DFT results

## ordered Ga0.75Al0.25P (P-43m), hafnium incorporated on the gallium sublattice (Hf_Ga), atomically ordered alloy
DD-RSH-CAM results
distance from the Hf atom to its nearest neighbour, P (charge +1): 2.50 Å
displacement of the Hf atom from the lattice site (charge +1): 0.02 Å
distance from the Hf atom to its nearest neighbour, P (charge 0): 2.49 Å
displacement of the Hf atom from the lattice site (charge 0): 0.02 Å

## InAlP2 (P-4m2), Hf on Al's site
DD-RSH-CAM results
distance from the Hf atom to its nearest neighbour, P (charge +1): 2.52 Å
displacement of the Hf atom from the lattice site (charge +1): 0.01 Å
distance from the Hf atom to its nearest neighbour, P (charge 0): 2.53 Å
displacement of the Hf atom from the lattice site (charge 0): 0.01 Å
distance from the Hf atom to its nearest neighbour, P (charge -1): 2.52 Å
displacement of the Hf atom from the lattice site (charge -1): 0.02 Å